First-principles data

clean Ge(001)-2×1, strained by −3.0% in its plane, neutral Se atom on Ge's site, 1.20 nm² cell by RPBE//r2SCAN+rVV10 (remark: r2SCAN+rVV10 missed its lab check; may include the trapping of the dopant's carrier) → E_seg, 9th → 1st (outermost) layer (negative if favorable) -2.71 eV, ΔE_seg (L9 → L2), <0 favourable -1.53 eV, segregation energy from layer 9 to layer 3 (between dimer rows), negative if favorable -0.67 eV, third-layer segregation energy under a dimer row, referenced to the ninth layer, negative if favourable -1.22 eV, segregation energy from the ninth to the fourth atomic layer (between the dimer rows), negative if favourable -0.43 eV, energy change on moving the atom from the ninth to the sixth layer -0.16 eV